Calculated properties

- Ca3WN3 in P63/m, (0001) surface, 12.5 Å film: N12 (remark: doubtful: it includes the strain energy of another functional's geometry) surface energy σ 0.59 J m⁻²
- Ga6P5Sb in Cm, (010) surface, 17.6 Å film: LDA (remark: doubtful: it includes the strain energy of another functional's geometry) surface energy σ 1.00 J m⁻²
- Fe2PbP4O14 in P-1, neutral V_O (site 5 of 7), supercell of 42 atoms: PBEsol+DMFT (remark: not the ground state) maximum long-time d-shell magnetic moment in the paramagnetic phase 4.740 μB, highest instantaneous on-site magnetic moment of the d electrons 4.764 μB
- Ru2Si in Pnma, (010) surface, 6.0 Å thick film: PBEsol electron work function 4.91 eV
- PtLaCaSi in Pm: PBEsol average nearest-neighbor distance around Ca (CN = 7) 3.124 Å, average nearest-neighbor distance around La (CN = 7) 3.144 Å
- BiNiSe in P213, (001) surface, 9.2 Å thick film: HSE06 electron work function 4.44 eV
- Al6PAs3Sb2 in Pm: PET-MAD-S 1.6 (machine-learned potential) compression modulus 62 GPa
- Al3N2P in I-4m2, neutral P vacancy, 54-atom cell, from the pure elements: LDA (remark: doubtful: it includes the strain energy of another functional's geometry) ΔEf 0.90 eV
- chalcopyrite CuBSe2, Ge_Cu, 1 of 10 replaced: AM05 total spin moment per cell 0.921 μB, highest spin magnetic moment among all atomic sites 0.193 μB
- Sc3Se2S in Immm, (001) surface, 11.4 Å thick film: r²SCAN average nearest-neighbour interatomic distance 2.591 Å, separation of the film's two opposite outermost atomic planes 9.842 Å, shortest interatomic distance d_min 2.465 Å
- La3FeAl3Si2 in P31m: LDA DOS near EF (about ±0.4 eV) 0.570 states/eV per atom
- Bi2Ag9Y in P-1, neutral V_Bi, 36-atom supercell, referenced to the pure elements: PBEsol ΔEf 1.14 eV
- Ca2NH in Fd-3m, (001) surface, 12.5 Å film: PBEsol electron affinity (EA) 1.48 eV
- PtCu5Zn6 in Immm, neutral Cu-on-Zn antisite (next to 7 Cu, 1 Pt and 4 Zn), 36-atom cell, from the pure elements: PBEsol ΔEf 0.17 eV
- Li2Ba2BiSb in Imma: HSE06 ρ_calc 5.409 g/cc, average nearest-neighbour interatomic distance 3.118 Å, unit cell dimension a 7.051 Å, b 7.050 Å, length of lattice vector c 15.30 Å, average nearest-neighbor distance around Bi (CN = 4) 2.992 Å
- GeSiO4 in Pmmm: SCAN+rVV10 theoretical bandgap energy 3.87 eV
- ZrTiSnS6, neutral Sn vacancy in a sheet, 36-atom cell: HISS E_vac − E_VBM 7.38 eV
- SnNi2Sb in P-6m2, neutral V_Sn, 32-atom supercell, referenced to the pure elements: HSE06 (remark: doubtful: it includes the strain energy of another functional's geometry) ΔEf 2.80 eV
- NiNbSi2 in P4/nmm: HISS theoretical bandgap energy 0.00 eV
- LaIr2B2C in I4/mmm: r²SCAN atomic volume 13.1 Å3/atom
- Sc5RuAu4 in P4/mmm, Lu substituting for Sc (site 1 of 3), 5% Lu: HSE06 (remark: doubtful: the k-mesh, or the interpolation on it, may be too coarse) DOS near EF (about ±0.4 eV) 0.482 states/eV per atom
- SnGeSe4, Sb substituting for Sn in a sheet, 25% Sb: r²SCAN electron work function 5.52 eV
- Hf2Mo2C3 in P-1: PBEsol DOS near EF (about ±0.4 eV) 0.398 states/eV per atom
- In2AgNaTe4 in I-42m, (100) surface, 9.6 Å thick film: PBEsol+D3(BJ) E_vac − E_VBM 4.57 eV
- MgBaAsH in P4/nmm, neutral V_H, 32-atom supercell, referenced to the pure elements: r²SCAN ΔEf 1.21 eV
- OsLiCl6 in C2/m, neutral Cl_Li, supercell of 32 atoms: r2SCAN+rVV10 mean outward NN displacement Δr around the defect 0.184 Å, max. displacement of host atoms 0.588 Å
- Zn4Ni5Ir in P4/mmm, (101) surface, 5.2 Å thick film: HSE06 theoretical bandgap energy 0.00 eV
- TiWRu3Co3 in P-4m2, Mg substituting for Ti, 1 in 4: PET-OMAD-S (machine-learned potential) energy of substitution 2.08 eV
- CoAgK2H6 in P-3m1, neutral Ag_K, 30-atom supercell, referenced to the pure elements: MACE-MPA-0 (machine-learned potential) ΔEf 1.75 eV
- Mg2Mo3O8 in P63mc, Mn substituting for Mg (4-fold site), 1 in 4: r²SCAN total spin moment per cell 5 μB
- GaIr2Ti8 in C2/m: HISS DOS near EF (about ±0.4 eV) 0.486 states/eV per atom
- ZnCuLa4 in P4/mmm, neutral La_Zn, supercell of 24 atoms: HSE06 DOS near EF (about ±0.4 eV) 1.069 states/eV per atom